DFT results

At the DFT-HSE06 level, substitutional P on the Si site with added H near the SiO2/4H-SiC{0001} interface (5.8 Å into the 4H-SiC from interface 1, the Si face, (0001), of 4H-SiC against SiO2) (remark: one site in one model; the passivant doesn't stay bonded at the defect; this method missed its lab check) shows a transition level above valence band of 4H-SiC (+2/0) of 1.38 eV.